[rev-vdW-DF2//r2SCAN+rVV10] a-SiO2 (4.1 OH/nm²), reaction O-H* + Hf(OiPr)4 → O-Hf(OiPr)3* + iPrOH (Hf(OiPr)4 = tetraisopropoxohafnium) at a full inhibitor layer of bis(dimethylamino)dimethylsilane (bound by SiMe2(NMe2)2 + H* → SiC4H12N* + C2H7N; 2.1 per nm²), 1.45 nm² of surface per supercell (remark: not checked against measurements; one patch of a glass that a learned potential made; the separated products may be too high; the slab has a lower form): ΔE, separated reactants → separated products = -0.10 eV